Calculated properties

CHCHC adsorbate on D0₂₃-type ZrAl₃(110), Al termination by rev-vdW-DF2 => net QTAIM charge on the adsorbate -2.88 e, work-function difference between the surface with and without the adsorbate, one adsorbate per 1.47 nm² -0.21 eV, wavenumber of the stiffest harmonic adsorbate mode 3000 cm⁻¹
atomic aluminum adsorbed on rhodium (111) with aluminum preadsorbed at 11.9 atoms/nm², 1.01 nm² cell by rev-vdW-DF2 (remark: the surface itself rearranges; the layer rearranges into a higher form than its reference, and a lower one may exist; the search may have missed a lower arrangement of the layer) => net QTAIM charge on the adsorbate 0.93 e, adsorbate-induced work function change -0.02 eV, wavenumber of the stiffest harmonic adsorbate mode 244 cm⁻¹
(CH₃)₃CNH₂ adsorbed on CH₂CHCH₂-precovered Ru(0001) with 2.9 CH₂CHCH₂ per nm², 1.02 nm² cell by rev-vdW-DF2 => net QTAIM charge on the adsorbate 0.07 e, adsorbate-induced work function change -0.65 eV, wavenumber of the stiffest harmonic adsorbate mode 3367 cm⁻¹
adsorbed CoCl on the silicon-terminated (111) surface of CoSi₂ already bearing 5.4 CH₃ per square nanometer, 1.12 nm² cell by rev-vdW-DF2 (remark: the surface itself rearranges) => net QTAIM charge on the adsorbate -0.83 e, adsorbate-induced work function change 0.24 eV, wavenumber of the stiffest harmonic adsorbate mode 278 cm⁻¹
aniline adsorbed on bare diamond(100), with symmetric dimers (2×1), coverage 0.99 per nm², intact by r2SCAN+rVV10 => net atoms-in-molecules (Bader) charge on the adsorbate 0.22 e, vacuum level shift upon adsorption -0.95 eV
Si₂H₆ on iridium(111) with a Me-amd precoverage of 2.5 per nm², 1.61 nm² cell, Me-amd: N,N'-dimethylacetamidinate by rev-vdW-DF2 (remark: it may split as it lands) => net QTAIM charge on the adsorbate -0.01 e, adsorbate-induced work function change 0.17 eV, wavenumber of the stiffest harmonic adsorbate mode 2166 cm⁻¹
atomic I adsorbed on Si-terminated C54-TiSi2(111) precovered with 1.7 C6H6 per nm², 1.82 nm² cell by rev-vdW-DF2 => net QTAIM charge on the adsorbate -0.46 e, adsorbate-induced work function change 0.17 eV, wavenumber of the stiffest harmonic adsorbate mode 88 cm⁻¹
CH3O adsorbed on Al/Ru-terminated RuAl(110) by rev-vdW-DF2 => net QTAIM charge on the adsorbate -0.84 e, work-function difference between the surface with and without the adsorbate, one adsorbate per 1.01 nm² -0.51 eV, wavenumber of the stiffest harmonic adsorbate mode 3026 cm⁻¹
XeF2 adsorbed on amorphous HfO2 with 6.7 F per nm², coverage 0.84 per nm², intact by r2SCAN+rVV10 (remark: one small patch, and a learned potential made the glass; the surface is metastable, as it has a lower form; at best metastable, as a reacted form is lower in r2SCAN+rVV10) => net atoms-in-molecules (Bader) charge on the adsorbate 0.07 e, vacuum level shift upon adsorption -0.63 eV
HfCp(NH)Cl2 adsorbed on Hf/N-terminated HfN(100) by rev-vdW-DF2 => net QTAIM charge on the adsorbate -1.17 e, work-function difference between the surface with and without the adsorbate, one adsorbate per 1.03 nm² 0.50 eV, wavenumber of the stiffest harmonic adsorbate mode 3437 cm⁻¹
SiCl₃ adsorbed on Si-terminated IrSi(011) (axes b < a < c) precovered with 10.2 P per nm², 1.57 nm² cell by rev-vdW-DF2 (remark: the surface itself rearranges; an adsorbed state may be short-lived) => net QTAIM charge on the adsorbate 0.29 e, adsorbate-induced work function change 0.23 eV, wavenumber of the stiffest harmonic adsorbate mode 548 cm⁻¹
MoOCl₄ adsorbed on CO-precovered Mo(110) with 5.3 CO per nm², 1.12 nm² cell by rev-vdW-DF2 (remark: a pose with a barely broken bond is lower; an adsorbed state may be short-lived; it may split as it lands) => net QTAIM charge on the adsorbate -2.01 e, adsorbate-induced work function change 0.51 eV, wavenumber of the stiffest harmonic adsorbate mode 470 cm⁻¹
adsorbed CH₃N(CH₂)CH₂CH(CH₃)O on θ-CuAl₂(101) with mixed Al/Cu termination by rev-vdW-DF2 (remark: the surface itself rearranges) => net QTAIM charge on the adsorbate -1.69 e, work-function difference between the surface with and without the adsorbate, one adsorbate per 1.41 nm² -1.03 eV, wavenumber of the stiffest harmonic adsorbate mode 3026 cm⁻¹
SiMe3(NMe2) adsorbed on bare β-Si3N4(10-10), coverage 0.76 per nm², intact by r2SCAN+rVV10 (remark: a bond of the surface opens) => net atoms-in-molecules (Bader) charge on the adsorbate 0.03 e, vacuum level shift upon adsorption -1.54 eV
Al(CH₃)₂Cl on Al/Co-terminated CoAl(110) with 6.6 preadsorbed Cl atoms/nm², 0.91 nm² cell by rev-vdW-DF2 (remark: an adsorbed state may be short-lived) => net QTAIM charge on the adsorbate -0.02 e, adsorbate-induced work function change -0.27 eV, wavenumber of the stiffest harmonic adsorbate mode 3054 cm⁻¹
CO2 adsorbed on Si-terminated Mo3Si(110) precovered with 17.0 O per nm², 1.35 nm² cell by rev-vdW-DF2 (remark: the surface itself rearranges; the layer rearranges into a lower form than its reference; an adsorbed state may be short-lived; the layer has a lower arrangement that the search missed; the search may have missed a lower arrangement of the layer; may include a further rebuilding of the surface) => net QTAIM charge on the adsorbate -0.01 e, adsorbate-induced work function change -0.06 eV, wavenumber of the stiffest harmonic adsorbate mode 2338 cm⁻¹